Relaxed structures from a DFT study of one Cl atom on free-standing monolayer h-BN with a four-atom hole (one N and its three neighbours) whose 6 rim atoms each carry one H

They can include metastable forms, forms that only their symmetry keeps from distorting, and reference structures, such as a clean host or a free molecule. Many lattices were held, and may come from another functional. Learned potentials proposed many of the starting structures, and made any amorphous part.

A sheet (33 B, 1 Cl, 6 H and 35 N atoms, net moment 1 μB), relaxed in r2SCAN+rVV10:
75
Lattice="14.9898 0 0 -7.4949 12.9816 0 0 0 14" pbc="T T F"
H 1.274 1.306 5.469
N 1.269 2.295 5.67
H 13.735 1.21 6.02
B 0.045 2.931 6.013
B 2.523 2.903 6.039
N -1.221 2.209 6.19
N 0.016 4.345 6.226
N 2.522 4.338 6.211
N 3.747 2.153 6.26
B 1.272 5.059 6.256
B 6.258 0.708 6.44
B 5.003 2.873 6.371
N 5.014 4.318 6.42
B -1.232 5.04 6.42
B 3.767 5.045 6.381
N 1.264 6.489 6.378
B 0.011 7.201 6.447
N -2.485 12.969 6.443
B 3.758 0.716 6.479
N 6.257 2.153 6.453
B 12.498 2.871 6.523
N -2.48 4.307 6.532
N -1.239 6.475 6.489
N 3.763 6.481 6.502
B 2.512 7.201 6.478
N 0.007 8.639 6.485
B -1.242 9.36 6.526
B 1.256 9.359 6.528
N -1.236 10.802 6.501
N 1.254 10.799 6.546
B -2.482 11.526 6.533
B 0.01 11.524 6.497
N 0.013 12.967 6.481
B 8.755 0.702 6.586
N 8.763 2.146 6.619
B 7.508 2.869 6.559
N 7.51 4.312 6.619
B 6.259 5.036 6.586
B 11.258 5.032 6.648
B -2.487 7.195 6.599
N -2.488 8.634 6.599
N 2.503 8.636 6.571
N -3.716 10.795 6.647
N 11.282 2.129 6.733
B 10.016 2.859 6.678
N 10.013 4.304 6.678
B 8.756 5.033 6.697
N -3.733 6.471 6.687
N 6.256 6.474 6.728
B 5.004 7.194 6.689
B -3.735 9.356 6.688
H 7.956 11.297 6.733
B 2.494 11.514 6.706
N 2.499 12.959 6.713
N 8.754 6.475 6.788
B 10.006 7.195 6.78
N -4.984 8.635 6.82
B 3.74 9.344 6.775
N -6.172 10.786 6.83
B -4.954 11.522 6.753
N -4.926 12.95 6.756
B 11.234 0.681 6.942
B 7.5 7.203 6.858
N 4.989 8.623 6.863
B 8.751 9.36 6.914
N 3.719 10.779 6.88
N 7.492 8.644 7.042
H 1.744 0.462 7.074
B 6.212 9.326 7.189
B 4.904 11.471 7.317
N 4.873 12.903 7.369
N 6.071 10.693 7.621
H 13.159 0.403 7.787
H 6.84 11.15 8.087
Cl -0.162 1.631 8.531

A sheet (33 B, 1 Cl, 6 H and 35 N atoms, net moment 1 μB), relaxed in r2SCAN+rVV10:
75
Lattice="14.9898 0 0 -7.4949 12.9816 0 0 0 14" pbc="T T F"
H 1.269 1.356 5.38
N 1.258 2.308 5.713
H 13.722 1.258 5.763
N -1.268 2.257 5.911
B -0.012 2.939 5.95
B 2.499 2.909 6.115
N 3.736 2.157 6.298
B 12.496 2.878 6.318
N -0.002 4.35 6.256
N 2.503 4.335 6.343
B 4.992 2.881 6.436
N 12.49 4.323 6.43
B -1.253 5.047 6.397
B 1.25 5.054 6.362
N -2.489 12.973 6.445
B 3.757 0.716 6.45
B 6.254 0.71 6.461
N 6.245 2.156 6.488
N 4.997 4.319 6.529
B 3.746 5.043 6.519
N -1.251 6.485 6.505
N 1.249 6.487 6.505
B 0 7.203 6.52
B -1.249 9.361 6.549
N -1.242 10.807 6.518
B -2.486 11.528 6.516
B 0.007 11.529 6.534
N 0.007 12.972 6.502
B 8.752 0.709 6.582
N 11.27 2.139 6.583
N 8.753 2.152 6.59
B 7.502 2.876 6.571
B 10.014 2.865 6.591
N 7.495 4.316 6.642
N 9.997 4.314 6.6
B 11.247 5.035 6.572
N 11.243 6.478 6.644
B -2.497 7.199 6.584
B 2.495 7.199 6.619
N -2.495 8.638 6.586
N -0.001 8.644 6.554
B -3.742 9.353 6.642
B 1.248 9.363 6.618
N -3.722 10.793 6.585
N 1.246 10.805 6.611
B -4.966 11.504 6.641
N -4.941 12.938 6.62
B 6.245 5.039 6.663
B 8.747 5.038 6.676
N 3.745 6.479 6.653
B 9.994 7.196 6.742
N 2.49 8.638 6.695
N -6.183 10.781 6.7
H 7.952 11.312 6.68
B 2.49 11.523 6.743
N 2.497 12.968 6.704
B 11.245 0.708 6.842
N 6.243 6.478 6.811
N 8.741 6.482 6.775
B 4.99 7.197 6.803
N 9.996 8.639 6.762
B 8.739 9.364 6.849
H 1.698 0.425 6.911
B 7.491 7.209 6.885
B 3.731 9.353 6.867
N 3.713 10.79 6.922
N 4.98 8.631 6.951
N 7.487 8.653 7.042
B 6.214 9.349 7.209
N 4.9 12.936 7.247
B 4.917 11.502 7.278
H 13.246 0.431 7.536
N 6.089 10.732 7.585
H 6.85 11.232 8.032
Cl 0.314 0.578 8.62
